Simulation summary

Within optB88-vdW, the zirconium niobium iron phosphide ZrNbFe2P2 [Pmn21] (+4.5% shear strain between [001] and [010]) is found to have a calculated VBM–CBM gap of 0.00 eV.

the copper tantalum antimonide CuTa2Sb3 [P-4m2] was studied in SOGGA, where its atomic volume equals 19.1 Å³ per atom.

Within PET-OMat-S (machine-learned potential), Pd3Ag6Sn2Bi [P3m1] is found to have an elastic tensor component C11 of 98.12 GPa, an elastic tensor component C12 of 115.2 GPa, an elastic tensor component C13 of 55.88 GPa, an elastic tensor component C33 of 96.10 GPa and an elastic tensor component C44 of 6.84 GPa.

Within DFT-PBEsol, the strontium hafnium lead selenide Sr2HfPbSe6 [P4mm] is found to have a calculated VBM–CBM gap of 0.00 eV.

Within MACE-MPA-0 (machine-learned potential), Ru2Ga2Ge [P-3m1] is found to have an elastic tensor component C44 of 39.78 GPa, a Poisson's ratio from the Hill-averaged bulk and shear moduli of 0.351, an aggregate compressional wave velocity VP of 4.767 km s⁻¹, a transverse elastic wave velocity in the polycrystal of 2.283 km s⁻¹ and a Debye temperature from elastic constants of 302.7 K.

Pt2Pd3Cu intermetallic [P4/mmm] was studied in DFT-PBEsol, where its compression modulus equals 226 GPa.

Within DFT-PBEsol, MnIrCoSn [F-43m] is found to have a net magnetization of 1.25 μ_B/atom.

CI4 [I-42m] (-0.8% uniaxial strain along [110]) was studied in TASK, where its calculated min. direct gap equals 1.837 eV.

Y3PdIn5 intermetallic [P-62m] (+1.5% uniaxial strain along [1-100]) was studied in DFT-r2SCAN, where its length of lattice vector a equals 7.528 Å, its c equals 4.476 Å, its mass density equals 7.229 g cm⁻³, its average nearest-neighbour interatomic distance equals 2.922 Å, its shortest bond length from Y to its first coordination sphere equals 2.995 Å and its longest center-to-vertex distance in the Y coordination polyhedron equals 3.511 Å.

Within r²SCAN+D3(BJ), Cd2Zn3Ga3 [R32] (+1% biaxial strain in the (0001) plane) is found to have an atomic volume of 17.4 Å³ per atom.

Within PET-MAD-S 1.6 (machine-learned potential), the tin mercury zinc sulfide SnHgZn2S4 [I-42m] (-2% biaxial strain in the (001) plane) is found to have a strain energy Es of 2.795 meV/atom and a half-trace of the in-plane stress tensor (compression negative) of -0.946 GPa.

Within DFT-PBEsol, the strontium osmium fluoride SrOsF6 [R-3m] is found to have a largest single-site spin moment (m_max) of 1.140 μB.